First-principles data

With LAK on r2SCAN geometries, we obtain for an H atom (neighbours Ga at 1.52 Å (which has 3 O); nearest O at 2.22 and 2.57 Å) at interstitial H (charge -1; as H on metal; nearest metals Ga at 1.5 Å, Zn at 2.5 Å, In at 2.6 Å, Zn at 2.9 Å and In at 3.3 Å) in a-InGaZnO4 cooled at a rate of 270 × 10¹² K/s (remark: such values missed their lab check, which had only other elements; a learned potential made the glass; usually not the lowest form at this charge) a quadrupole coupling C_Q of ²H of 0.087 MHz and a field-gradient asymmetry η of 0.07.